{"compound": "SnTa4Nb4O21 (tin tantalum niobium oxide)", "space_group": "P2/c, No. 13", "method": "DFT (r2SCAN)", "ΔH_f [eV/atom]": -2.89}
{"compound": "BaSnS2 (barium tin sulfide)", "space_group": "R-3, No. 148", "method": "hybrid DFT (HSE06)", "ΔH_f [eV/atom]": -1.35}
{"compound": "cubic perovskite strontium cobaltate", "space_group": "Pm-3m, No. 221", "method": "DFT (r2SCAN)", "ΔH_f [eV/atom]": -1.94}
{"compound": "intermetallic Y2Be17", "space_group": "R-3m, No. 166", "method": "DFT (r2SCAN)", "ΔH_f [eV/atom]": -0.14}